Calculated properties

orthorhombic IrGeAs (Pmn21) | r2SCAN meta-GGA | G 112 GPa | elastic modulus 275 GPa
trigonal aluminum hafnium telluride (AlHfTe2) (P-3m1) | r2SCAN meta-GGA | G 24 GPa | elastic modulus 58 GPa